Compound	Case	Method	Remark	rms width of the whole ESR spectrum from In, Ga and H hyperfine coupling [mT]	rms width of the whole ESR spectrum from In, Ga and H hyperfine coupling with the dominant nucleus omitted [mT]	Spin PR (fraction of the ~170-atom supercell)
InGaZnO4 in a low-density amorphous state at 4.75 g/cm³	O vacancy (charge +1; the missing O was bonded to 3 In; nearest metals In at 2.0 Å, In at 2.3 Å, In at 2.4 Å, Ga at 3.3 Å and Ga at 3.7 Å)	LAK on r²SCAN geometries	not checked against measurements; a learned potential made the glass; this form is never the stable one in HSE06	394.3	51.3	0.046